Computed values

compound, symmetry, case, functional, remark, result
ordered ZnS0.5Te0.5, R3m, ε_biax = -0.8% in the (0001) plane, HSE06@PBE, -, theoretical direct band gap 1.116 eV
GeBiSbTe4, -, sheet, HSE, doubtful, E_vac − E_CBM 4.2 eV